First-principles data

| compound | space group | case | method | calculated smallest direct gap [eV] |
|---|---|---|---|---|
| ordered Sn0.25Si0.75 | P3m1, #156 | -3% axial strain along [0001] at fixed cross-section | MS2 | 0.455 |
| BiAlF6 | R-3, #148 | - | DD-RSH-CAM | 10.03 |